First-principles data

Formula; Case; Method; Remark; ECoN(Sb); Δr_max(Sb) from the ideal site [Å]; Mean scandium–ligand distance [Å]; Shortest Sc bond length [Å]; ECoN(Sc); Δr_max(Sc) from the ideal site [Å]
anatase-phase TiO2 in which 1 Sc and 1 Sb replace Ti atoms in a cell of 16 formula units; lowest in energy of the configurations tested, no applied stress, space group Pm; r²SCAN+rVV10; not checked against measurements; 6; 0.05; 2.055; 2.017; 5.9; 0.05